We ran r²SCAN on HSE06 geometries on an Y dopant on a Sn site (Y(Sn)) in rutile SnO2 in P4_2/mnm (charge +1, spin 1, about C2v symmetry, nucleus: Sn with 6 O at 2.06 to 2.07 Å, 3.7 Å from the atom with the most spin, mean of 2 alike) (remark: the isotropic part lacks core polarization) and found that its isotropic ¹¹⁹Sn hyperfine coupling a is 12.0 MHz and its axial ¹¹⁹Sn hyperfine coupling b (A∥ = a + 2b) is -0.22 MHz.